* corundum (Al2O3), point defect Mo_Al, charge -1, spin 1, about C3 symmetry, nucleus: Mo with 6 O at 2.10 to 2.12 Å, part of the defect and with the most spin: HSE06 (remark: transition-metal guests' couplings missed their lab check; the orbital term is left out, and may be large) ⁹⁵Mo Fermi-contact hyperfine constant 98.6 MHz, anisotropic ⁹⁵Mo hyperfine constant b (A∥ = a + 2b) 14.8 MHz
* wurtzite ZnO (No. 186), point defect Mo_Zn, charge +3, spin 1/2, about Cs symmetry, nucleus: Mo with 5 O at 1.79 to 2.16 Å, part of the defect and with the most spin: DD-PBE0 on HSE06 geometries (remark: transition-metal guests' couplings missed their lab check; the orbital term is left out, and may be large) ⁹⁵Mo Fermi-contact hyperfine constant 92.9 MHz, anisotropic ⁹⁵Mo hyperfine constant b (A∥ = a + 2b) 34.6 MHz